Within r2SCAN, the (210) surface of TaNiIr [Pnma] (no spin) is found to have a work function of 4.86 eV.

Within r2SCAN, the (100) surface of WRuOs [Ama2] is found to have a work function of 4.81 eV.

Within r2SCAN, the (11-22) surface plane of trigonal barium digermanide (BaGe2) [P-3m1] is found to have a work function of 2.97 eV.

Within PBEsol, the (10-10) rhombohedral TiWRe2 surface [R-3m] is found to have a work function of 4.26 eV.

the (001) monoclinic Ba2Pt5Hg surface [P2/m] was studied in r2SCAN, where its work function equals 1.79 eV.

Within r2SCAN, the (10-10) hexagonal ScZrTc4 surface [P63mc] is found to have a work function of 3.74 eV.

the (021) orthorhombic Hf2TiPt3Zn3 surface [Cmcm] was studied in r2SCAN, where its work function equals 3.91 eV.

the (11-20) hexagonal CaPd5 surface [P6/mmm] was studied in r2SCAN, where its work function equals 4.39 eV.

the (101) orthorhombic LiPd3H4 surface [Cccm] was studied in r2SCAN, where its work function equals 4.90 eV.

the (0001) rhombohedral HgTaS2 surface [R-3m] was studied in r²SCAN+rVV10, where its work function equals 5.03 eV.

Within r2SCAN, the (001) CrB-type YGe surface is found to have a work function of 3.17 eV.

Within r2SCAN, the (211) cubic Y2NiRh surface [Fm-3m] (treated as non-magnetic) is found to have a work function of 3.07 eV.

Within r2SCAN, the (150) surface of Be5Si3 [Cmcm] is found to have a work function of 4.50 eV.

the (331) cubic ScFeCo2 surface [Fm-3m] was studied in r2SCAN, where its work function equals 3.78 eV.

The (110) surface of YMnFe4 [F-43m] was studied in r2SCAN, where its work function equals 3.58 eV.

Within r2SCAN, the (13-2) monoclinic Ta6O surface [C2/c] is found to have a work function of 4.52 eV.

Within PBEsol, the (210) surface of HfCuSi [Pnma] is found to have a work function of 4.36 eV.

Within r2SCAN, the (0001) surface of CoNi3 [P63/mmc] is found to have a work function of 4.96 eV.

the (0001) trigonal Au2In3 surface [P-3m1] was studied in r2SCAN, where its work function equals 4.09 eV.

Within r2SCAN, the (110) surface plane of cubic thorium dodecaboride (ThB12) [Fm-3m] is found to have a work function of 3.48 eV.

Within r2SCAN, the (102) FeB-type hafnium monoboride surface [Pnma] is found to have a work function of 4.06 eV.

The (310) surface plane of tetragonal dimolybdenum boride (Mo2B) [I4/m] was studied in r2SCAN, where its work function equals 4.43 eV.

the (001) tetragonal PrRe2Al2C surface [P4/mmm] (another termination) was studied in r2SCAN, where its work function equals 2.93 eV.

Within r2SCAN, the (100) tetragonal LiHf3N4 surface [I4/mmm] is found to have a work function of 2.69 eV.

Within r2SCAN, the (01-12) surface of Pd3B2 [R-3c] is found to have a work function of 4.72 eV.

Within r2SCAN, the (110) surface of Ta2Ru4ZnSn [I41/amd] is found to have a work function of 4.54 eV.

Within PBEsol, the (102) surface plane of tetragonal tricobalt phosphide (Co3P) [P4/nmm] is found to have a work function of 4.64 eV.

Within r2SCAN, the (210) cubic Li2PdSn surface [F-43m] is found to have a work function of 3.68 eV.

the (02-21) rhombohedral TbFe6Sn4 surface [R-3m] was studied in r2SCAN, where its work function equals 4.13 eV.

Within r2SCAN, the (01-15) rhombohedral MnNi4Al2Ge surface [R-3m] is found to have a work function of 4.35 eV.

Within r²SCAN+rVV10, the (121) orthorhombic CuPt3O4 surface [Pmna] is found to have a work function of 5.65 eV.

Within r2SCAN, the (001) tetragonal ordered Ta0.2Nb0.8C surface [I4/m] is found to have a work function of 3.61 eV.